{"formula": "SrAlSiN3", "sg": "P2_1", "xc": "r2SCAN", "elastic constant (C11) [GPa]": 310, "elastic constant (C12) [GPa]": 70.1, "elastic constant (C13) [GPa]": 128, "elastic constant (C22) [GPa]": 372, "elastic constant (C23) [GPa]": 89.9, "elastic constant (C33) [GPa]": 289}
{"formula": "Ca3RhN3", "sg": "P6_3/m", "xc": "r2SCAN", "states at the Fermi level [per eV per atom]": 0.53}
{"formula": "FrTe3Se", "sg": "P-1", "xc": "r2SCAN+rVV10", "mean Bader basin volume (Fr) [Å³]": 43.6, "mean Bader basin volume (Te) [Å³]": 41.1, "mean Bader basin volume (Se) [Å³]": 34.8}
{"formula": "TiCuZn6", "sg": "P4/mmm", "xc": "r2SCAN", "colour CIELAB (L*)": 82, "colour CIELAB (a*)": -3, "colour CIELAB (b*)": 4, "colour CIELAB (C*)": 5}
{"formula": "Ca2Ir4GeAs3", "sg": "P-4m2", "xc": "r2SCAN", "plasma frequency [eV]": 3.68, "rms Fermi velocity [×10⁵ m/s]": 5.57, "resistivity times mean free path [×10⁻¹⁶ Ω m²]": 21.0, "lowest plasma frequency [eV]": 2.03, "highest plasma frequency [eV]": 4.27, "resistivity times mean free path along best axis [×10⁻¹⁶ Ω m²]": 15.5}
{"formula": "Rb2Pt(OH)6", "sg": "R-3", "xc": "r2SCAN", "electrons per atom (filled shells, H 1s)": 0.3, "band centre from the valence band top (filled shells, H 1s) [eV]": -6.15}
{"formula": "Mg2Pd2Pt4B", "sg": "I4/mmm", "xc": "r2SCAN", "remark": "metallic, and in good metals electrons carry most of the heat", "electronic thermal conductivity by Wiedemann Franz at 300 K [W/(m K)]": 53, "bulk over shear modulus": 3.00, "longitudinal sound speed [km/s]": 4.50, "transverse sound speed [km/s]": 2.16, "mean sound speed [km/s]": 2.43, "Debye temperature [K]": 296, "minimum lattice thermal conductivity [W/(m K)]": 0.82}
{"formula": "MgIn4Bi2", "sg": "Cmmm", "xc": "r2SCAN+rVV10", "states at the Fermi level per eV per atom of its element (In 5s)": 0.19, "states at the Fermi level per eV per atom of its element (In 5p)": 0.24, "states at the Fermi level per eV per atom of its element (Bi 6s)": 0.035, "states at the Fermi level per eV per atom of its element (Bi 6p)": 0.65}
{"formula": "Mg2Pt5ZnB2", "sg": "P4/mbm", "xc": "r2SCAN", "theoretical band gap [eV]": 0.00}
{"formula": "AgPtF6", "sg": "P-1", "xc": "HSE06", "theoretical band gap [eV]": 1.73}
{"formula": "Sc(NH3)(NH2)F2", "sg": "P2_1/c", "xc": "r2SCAN with spin–orbit coupling", "valence spin splitting [meV]": 0.00, "valence spin splitting coefficient α [eV Å]": 0.00, "conduction spin splitting [meV]": 0.00, "conduction spin splitting coefficient α [eV Å]": 0.00}
{"formula": "Cs2Pa2PuTe6", "sg": "C2/m", "xc": "r2SCAN+rVV10", "electrons per atom (filled shells, Cs 5p)": 6.0, "band centre from the Fermi level (filled shells, Cs 5p) [eV]": -9.98, "electrons per atom (filled shells, Pa 6d)": 2.4, "electrons per atom (filled shells, Pa 5f)": 1.8, "band centre from the Fermi level (filled shells, Pa 5f) [eV]": -1.11, "electrons per atom (filled shells, Pu 6d)": 1.8}
{"formula": "Ca3Bi2Sb", "sg": "P63/mcm", "xc": "r2SCAN+rVV10", "remark": "metallic, and in good metals electrons carry most of the heat", "bulk over shear modulus": 2.00, "longitudinal sound speed [km/s]": 3.46, "transverse sound speed [km/s]": 1.90, "mean sound speed [km/s]": 2.11, "Debye temperature [K]": 195, "minimum lattice thermal conductivity [W/(m K)]": 0.39}
{"formula": "Pt2SnSe3", "sg": "P-3m1", "xc": "r2SCAN", "electrons per atom (filled shells, Pt 5d)": 8.7, "band centre from the Fermi level (filled shells, Pt 5d) [eV]": -4.17, "electrons per atom (filled shells, Sn 5s)": 1.8, "band centre from the Fermi level (filled shells, Sn 5s) [eV]": -7.09, "electrons per atom (filled shells, Sn 5p)": 2.1, "band centre from the Fermi level (filled shells, Sn 5p) [eV]": -3.90}
{"formula": "In3Te3I", "sg": "Pnma", "xc": "r2SCAN+rVV10 shifted to the HSE06 gap", "refractive index at long wavelengths": 2.82, "electronic permittivity": 7.97, "refractive index at 589 nm": 3.38, "birefringence at long wavelengths": 0.063, "birefringence at 589 nm": 0.222, "onset of direct absorption at 1 per μm [eV]": 2.12}
{"formula": "Cs3GeSe3", "sg": "C2/c", "xc": "r2SCAN+rVV10", "distance to the next valence band [eV]": 0.00}